With OFR2, we obtain for Zr2S in Cmcm, no. 63 (remark: doubtful: the average over energy may be far from the value at the Fermi level itself, and can even change the other way) a density of states within about 0.4 eV of the Fermi level of 0.532 states/eV per atom.

Calculations on MgMn2SnO6 in R3, no. 146 with LDA yield a largest spin moment on one atom of 4.433 μB.

Calculations on hydrogen on the oxygen site (H(O)) (5-fold site) in orthorhombic calcium metagermanate perovskite (8.33% H substitution) with r²SCAN yield a lattice constant a of 5.318 Å, a lattice constant b of 7.570 Å, a lattice constant c of 5.283 Å, a mean distance from the doped site to its 2 nearest neighbours of 1.900 Å and a change in volume per atom of 2.675 %.

Calculations on the orthorhombic Ti3Sn(110) surface (5.0 Å thick film) with HSE06 yield a work function of 4.37 eV.

With HSE06, we obtain for the (100) surface of SrSeO3 (strontium selenite) in P21/m, no. 11 (12.6 Å thick film) (remark: doubtful: it includes the strain energy of another functional's geometry) a surface energy of 0.58 J/m².

Calculations on the Pb2CdSe3(10-10) surface in P-3m1, no. 164 (14.6 Å thick film) with LDA yield an electron affinity of 4.22 eV.

With LDA+U, we obtain for InSnCrF6 in P3 a mean electron effective mass of 1.08 electron masses.

With TM, we obtain for the YPtPdIn(110) surface in F-43m, no. 216 (9.5 Å thick film) a work function of 3.63 eV.

Calculations on a neutral Ga vacancy (site 3 of 3) in Mg6InGa5 in C2/m (24-atom cell) with HSE12s yield a density of states within about 0.4 eV of the Fermi level of 0.340 states/eV per atom.

Calculations on the Zr3Co2PdAl3(10-10) surface in P-62m, no. 189 (12.0 Å thick film) with r²SCAN+rVV10 yield a surface energy of 2.51 J/m².

With GGA-PBEsol, we obtain for Sc2WBiO8 in Cmmm a density of states within about 0.4 eV of the Fermi level of 0.113 states/eV per atom.

Calculations on Mg2Sn2GeO8 in C2, no. 5 with MACE-MPA-0+D3(BJ) (machine-learned potential) yield a volume of 11.9 Å³ per atom.